r²SCAN+rVV10 run on tetragonal Nb2N3 in #115 finished: mass per unit volume = 7.40 g cm⁻³, cohesion energy = 6.78 eV atom⁻¹, Fermi-level density of states = 0.23 per eV per atom